r2SCAN shifted to the HSE06 gap gives KCO [I4/mmm, tetragonal] a direct absorption edge (α = 1 μm⁻¹) of 4.12 eV, a calculated excess of the optical onset over the energy gap of 0.51 eV, a direct absorption edge (α = 10 μm⁻¹) of 5.99 eV, a linear absorption coefficient (direct transitions, 589 nm) of 0.00 per μm and an ideal solar cell efficiency for a 0.5 μm thick absorber with direct absorption only of 0.3 %. r2SCAN+rVV10 shifted to the HSE06 gap gives PtZnCl6 [C2, monoclinic] a direct absorption edge (α = 1 μm⁻¹) of 3.46 eV, a calculated excess of the optical onset over the energy gap of 0.30 eV, a direct absorption edge (α = 10 μm⁻¹) of 3.65 eV, a linear absorption coefficient (direct transitions, 589 nm) of 0.00 per μm and an ideal solar cell efficiency for a 0.5 μm thick absorber with direct absorption only of 1.4 %. r2SCAN shifted to the HSE06 gap gives VCaSbO6 [P-31c, trigonal] a direct absorption edge (α = 1 μm⁻¹) of 3.37 eV, a calculated excess of the optical onset over the energy gap of 0.20 eV, a direct absorption edge (α = 10 μm⁻¹) of 3.56 eV, a linear absorption coefficient (direct transitions, 589 nm) of 0.00 per μm and an ideal solar cell efficiency for a 0.5 μm thick absorber with direct absorption only of 1.8 %. r2SCAN+rVV10 shifted to the HSE06 gap predicts that NpKCsCl6 [P-31c, trigonal] has a direct absorption edge (α = 1 μm⁻¹) of 3.63 eV, a calculated excess of the optical onset over the energy gap of 0.06 eV, a direct absorption edge (α = 10 μm⁻¹) of 5.00 eV, a linear absorption coefficient (direct transitions, 589 nm) of 0.00 per μm and an ideal solar cell efficiency for a 0.5 μm thick absorber with direct absorption only of 0.5 %. r2SCAN shifted to the HSE06 gap gives ScTlF4 [C2/c, monoclinic] a direct absorption edge (α = 1 μm⁻¹) of 5.82 eV, a calculated excess of the optical onset over the energy gap of 0.31 eV, a direct absorption edge (α = 10 μm⁻¹) of 5.91 eV, a linear absorption coefficient (direct transitions, 589 nm) of 0.00 per μm and an ideal solar cell efficiency for a 0.5 μm thick absorber with direct absorption only of 0.0 %. r2SCAN shifted to the HSE06 gap gives fergusonite NbLaO4 [C2/c, monoclinic] a direct absorption edge (α = 1 μm⁻¹) of 5.46 eV, a calculated excess of the optical onset over the energy gap of 0.09 eV, a direct absorption edge (α = 10 μm⁻¹) of 5.73 eV, a linear absorption coefficient (direct transitions, 589 nm) of 0.00 per μm and an ideal solar cell efficiency for a 0.5 μm thick absorber with direct absorption only of 0.0 %. r2SCAN shifted to the HSE06 gap gives LiHf(CO3)(PO4) [Pmn21] a direct absorption edge (α = 1 μm⁻¹) of 7.09 eV, a calculated excess of the optical onset over the energy gap of 0.05 eV, a direct absorption edge (α = 10 μm⁻¹) of 7.58 eV, a linear absorption coefficient (direct transitions, 589 nm) of 0.00 per μm and an ideal solar cell efficiency for a 0.5 μm thick absorber with direct absorption only of 0.0 %. r2SCAN shifted to the HSE06 gap predicts that Rb2B10O14(OH)4·H2O [P-1, triclinic] has a direct absorption edge (α = 1 μm⁻¹) of 8.21 eV, a calculated excess of the optical onset over the energy gap of 0.48 eV, a direct absorption edge (α = 10 μm⁻¹) of 8.75 eV, a linear absorption coefficient (direct transitions, 589 nm) of 0.00 per μm and an ideal solar cell efficiency for a 0.5 μm thick absorber with direct absorption only of 0.0 %. r2SCAN shifted to the HSE06 gap with spin–orbit coupling gives Bi6MgO15P2 [C2, monoclinic] a direct absorption edge (α = 1 μm⁻¹) of 4.00 eV, a calculated excess of the optical onset over the energy gap of 0.19 eV, a direct absorption edge (α = 10 μm⁻¹) of 4.52 eV, a linear absorption coefficient (direct transitions, 589 nm) of 0.00 per μm and an ideal solar cell efficiency for a 0.5 μm thick absorber with direct absorption only of 0.1 %. r2SCAN shifted to the HSE06 gap predicts that Na4V2O7 [C2/m] has a direct absorption edge (α = 1 μm⁻¹) of 5.01 eV, a calculated excess of the optical onset over the energy gap of 0.09 eV, a direct absorption edge (α = 10 μm⁻¹) of 5.14 eV, a linear absorption coefficient (direct transitions, 589 nm) of 0.00 per μm and an ideal solar cell efficiency for a 0.5 μm thick absorber with direct absorption only of 0.0 %. r2SCAN+U+rVV10 shifted to the HSE06 gap gives KLiFeCl5 [C2/c] a direct absorption edge (α = 1 μm⁻¹) of 2.99 eV, a calculated excess of the optical onset over the energy gap of 0.07 eV, a direct absorption edge (α = 10 μm⁻¹) of 3.08 eV, a linear absorption coefficient (direct transitions, 589 nm) of 0.00 per μm and an ideal solar cell efficiency for a 0.5 μm thick absorber with direct absorption only of 4.8 %. r2SCAN shifted to the HSE06 gap predicts that TbHoO4H2 [Pm, monoclinic] (remark: 4f levels left out) has a direct absorption edge (α = 1 μm⁻¹) of 6.17 eV, a calculated excess of the optical onset over the energy gap of 0.53 eV, a direct absorption edge (α = 10 μm⁻¹) of 6.56 eV, a linear absorption coefficient (direct transitions, 589 nm) of 0.00 per μm and an ideal solar cell efficiency for a 0.5 μm thick absorber with direct absorption only of 0.0 %. r2SCAN+rVV10 shifted to the HSE06 gap predicts that C9H17NO2 [P-1, triclinic] has a direct absorption edge (α = 1 μm⁻¹) of 6.93 eV, a calculated excess of the optical onset over the energy gap of 0.27 eV, a direct absorption edge (α = 10 μm⁻¹) of 7.30 eV, a linear absorption coefficient (direct transitions, 589 nm) of 0.00 per μm and an ideal solar cell efficiency for a 0.5 μm thick absorber with direct absorption only of 0.0 %. r2SCAN+rVV10 shifted to the HSE06 gap gives In2NaKBr4 [P2/m, monoclinic] a direct absorption edge (α = 1 μm⁻¹) of 3.34 eV, a calculated excess of the optical onset over the energy gap of 0.34 eV, a direct absorption edge (α = 10 μm⁻¹) of 3.87 eV, a linear absorption coefficient (direct transitions, 589 nm) of 0.00 per μm and an ideal solar cell efficiency for a 0.5 μm thick absorber with direct absorption only of 2.2 %. r2SCAN+rVV10 shifted to the HSE06 gap gives Sn2MgPbCl8 [P2/m, monoclinic] a direct absorption edge (α = 1 μm⁻¹) of 3.88 eV, a calculated excess of the optical onset over the energy gap of 0.23 eV, a direct absorption edge (α = 10 μm⁻¹) of 4.05 eV, a linear absorption coefficient (direct transitions, 589 nm) of 0.00 per μm and an ideal solar cell efficiency for a 0.5 μm thick absorber with direct absorption only of 0.2 %. r2SCAN+U+rVV10 shifted to the HSE06 gap predicts that RbBiCrCl6 [C2] has a direct absorption edge (α = 1 μm⁻¹) of 3.27 eV, a calculated excess of the optical onset over the energy gap of 0.10 eV, a direct absorption edge (α = 10 μm⁻¹) of 5.76 eV, a linear absorption coefficient (direct transitions, 589 nm) of 0.00 per μm and an ideal solar cell efficiency for a 0.5 μm thick absorber with direct absorption only of 0.9 %. r2SCAN+rVV10 shifted to the HSE06 gap gives C10H20O3S2 [P-1, triclinic] a direct absorption edge (α = 1 μm⁻¹) of 5.78 eV, a calculated excess of the optical onset over the energy gap of 0.07 eV, a direct absorption edge (α = 10 μm⁻¹) of 6.59 eV, a linear absorption coefficient (direct transitions, 589 nm) of 0.00 per μm and an ideal solar cell efficiency for a 0.5 μm thick absorber with direct absorption only of 0.0 %. r2SCAN shifted to the HSE06 gap gives Zn2PdO4 [P4122] a direct absorption edge (α = 1 μm⁻¹) of 3.01 eV, a calculated excess of the optical onset over the energy gap of 0.12 eV, a direct absorption edge (α = 10 μm⁻¹) of 3.31 eV, a linear absorption coefficient (direct transitions, 589 nm) of 0.00 per μm and an ideal solar cell efficiency for a 0.5 μm thick absorber with direct absorption only of 4.2 %. r2SCAN+rVV10 shifted to the HSE06 gap predicts that Bi3SeCl7 [P3m1, trigonal] has a direct absorption edge (α = 1 μm⁻¹) of 3.55 eV, a calculated excess of the optical onset over the energy gap of 0.33 eV, a direct absorption edge (α = 10 μm⁻¹) of 3.80 eV, a linear absorption coefficient (direct transitions, 589 nm) of 0.00 per μm and an ideal solar cell efficiency for a 0.5 μm thick absorber with direct absorption only of 0.9 %. r2SCAN+rVV10 shifted to the HSE06 gap predicts that Cs3GeCl7 [P4/mbm, tetragonal] has a direct absorption edge (α = 1 μm⁻¹) of 3.58 eV, a calculated excess of the optical onset over the energy gap of 0.08 eV, a direct absorption edge (α = 10 μm⁻¹) of 4.58 eV, a linear absorption coefficient (direct transitions, 589 nm) of 0.00 per μm and an ideal solar cell efficiency for a 0.5 μm thick absorber with direct absorption only of 0.8 %. r2SCAN shifted to the HSE06 gap predicts that HgCuLi2Cl6 [P1, triclinic] has a direct absorption edge (α = 1 μm⁻¹) of 2.79 eV, a calculated excess of the optical onset over the energy gap of 0.05 eV, a direct absorption edge (α = 10 μm⁻¹) of 3.86 eV, a linear absorption coefficient (direct transitions, 589 nm) of 0.00 per μm and an ideal solar cell efficiency for a 0.5 μm thick absorber with direct absorption only of 5.0 %. r2SCAN shifted to the HSE06 gap predicts that PbCa2F8 [C2/m, monoclinic] has a direct absorption edge (α = 1 μm⁻¹) of 4.99 eV, a calculated excess of the optical onset over the energy gap of 0.21 eV, a direct absorption edge (α = 10 μm⁻¹) of 6.16 eV, a linear absorption coefficient (direct transitions, 589 nm) of 0.00 per μm and an ideal solar cell efficiency for a 0.5 μm thick absorber with direct absorption only of 0.0 %. r2SCAN shifted to the HSE06 gap predicts that GaScO3 [P63/mmc, hexagonal] has a direct absorption edge (α = 1 μm⁻¹) of 4.91 eV, a calculated excess of the optical onset over the energy gap of 0.20 eV, a direct absorption edge (α = 10 μm⁻¹) of 6.16 eV, a linear absorption coefficient (direct transitions, 589 nm) of 0.00 per μm and an ideal solar cell efficiency for a 0.5 μm thick absorber with direct absorption only of 0.0 %. r2SCAN shifted to the HSE06 gap predicts that triclinic Sn2P2O7 has a direct absorption edge (α = 1 μm⁻¹) of 4.38 eV, a calculated excess of the optical onset over the energy gap of 0.32 eV, a direct absorption edge (α = 10 μm⁻¹) of 4.72 eV, a linear absorption coefficient (direct transitions, 589 nm) of 0.00 per μm and an ideal solar cell efficiency for a 0.5 μm thick absorber with direct absorption only of 0.0 %.